- S diffusion in bulk fcc Au: r2SCAN (remark: this method missed its lab check) activation energy of diffusion, Ea, with any defect formation energy included 0.58 eV
- C54 TiSi2 with Co substituted on Si sites at the (131) twin boundary, substituting on the most open Si site, one solute atom per 0.73 nm², with a the shortest axis and c the longest: r2SCAN (remark: not checked against measurements) E_seg vs. substitutional solute in bulk TiSi2 (E_seg < 0: segregation favored) -1.22 eV